Simulation summary

amorphous indium gallium zinc oxide (In:Ga:Zn = 4:2:3 in atomic ratio) with interstitial oxygen, at a site where it rests at charge 0 as a peroxide ion, with O bonded to In at 2.14 Å, In at 2.25 Å, In at 2.34 Å, and O bonded to In at 2.15 Å by HSE06 hybrid DFT (remark: a learned potential made the glass; not checked against measurements, and a related check on crystals missed; one site in one model; includes a lasting rearrangement of the glass) -> (-2/0) transition level above the valence band 1.57 eV
adatom of N on free-standing monolayer ZrNCl (β) by HSE06 hybrid DFT (remark: the same atoms are lower as another defect; such values missed their lab check) -> (0/+1) donor level above the valence band 0.54 eV, (0/+1) donor level below the conduction band 2.35 eV, vacuum-referenced (+1/0) charge transition level -6.89 eV
alpha-alumina, germanium replacing aluminum (GeAl), net spin 1 μB at charge -2 and 0 μB at charge -3 by HSE06 hybrid DFT (remark: one charge is never the lowest (negative U)) -> (-3/-2) triple acceptor level above the valence band 7.75 eV, (-3/-2) triple acceptor level below the conduction band 0.37 eV
AlAs8Ga7 (space group F-43m, cubic), magnesium replacing aluminum (MgAl), an ordered alloy by DD-RSH-CAM + a hydrogenic model with r²SCAN's band mass (remark: spin-orbit coupling matters here, and is left out; this method missed its lab check) -> (-1/0) acceptor level above the valence band 0.04 eV, (-1/0) acceptor level below the conduction band 1.67 eV
alpha-quartz SiO2 (space group P3221), C on O's site next to interstitial Cu, net spin 1 μB at charge -2 and 0 μB at charge -3, in a metastable form at charge -2 by HSE06 hybrid DFT (remark: one charge is never the lowest (negative U); an unsure charge correction) -> (-3/-2) triple acceptor level above the valence band 5.77 eV, (-3/-2) triple acceptor level below the conduction band 2.06 eV
MgSe2Zn (space group P-4m2, tetragonal), boron replacing magnesium (BMg), an ordered alloy by HSE06 + a hydrogenic model with r²SCAN's band mass (remark: the host's gap may be too narrow; this method missed its lab check) -> (0/+1) donor level above the valence band 2.90 eV, (0/+1) donor level below the conduction band 0.04 eV
Si-rich a-SiN:H (13% H) containing one added Ag atom, mean over cells' lowest sites by PBEsol on r²SCAN geometries (remark: not checked against measurements; the glass is a bond-switching model; an electronic state is unsure; charge or spin leaves the guest in some cells; inside a band) -> (+1/+2) double donor level above the valence band -0.55 eV
cubic yttrium oxide (space group Ia-3, cubic), silicon–nitrogen complex (SiY–NO), in its lowest form at each charge by r2SCAN meta-GGA (remark: not checked against measurements) -> (0/+1) donor level above the valence band 1.61 eV, d(ET − EV)/dp, +1/0 level -11 meV/GPa, pressure coefficient of EC − ε(+1/0) 38 meV/GPa